{"compound": "monoclinic praseodymium orthotantalate", "space_group": "#14", "method": "r²SCAN", "bulk elastic modulus [GPa]": 150}
{"compound": "triclinic Ba1 F6 Mo1", "space_group": "#2", "method": "r2SCAN+U", "bulk elastic modulus [GPa]": 43}
{"compound": "monoclinic Ca5 S6 Sr1", "space_group": "#12", "method": "r²SCAN", "bulk elastic modulus [GPa]": 60}
{"compound": "rhombohedral Ca1 Rh1 Sr1 Zn1", "space_group": "#160", "method": "r2SCAN+rVV10", "bulk elastic modulus [GPa]": 30}
{"compound": "trigonal Ir1 Mg1 O6 Pt1", "space_group": "#163", "method": "r²SCAN", "bulk elastic modulus [GPa]": 132}
{"compound": "hexagonal Ca1 Ni2 Si1", "space_group": "#194", "method": "r²SCAN", "bulk elastic modulus [GPa]": 89}
{"compound": "tetragonal ordered InSb0.5P0.5", "space_group": "#122", "method": "r2SCAN+rVV10", "bulk elastic modulus [GPa]": 57}
{"compound": "hexagonal Ni1 Sn1 Y1", "space_group": "#189", "method": "r²SCAN", "bulk elastic modulus [GPa]": 101}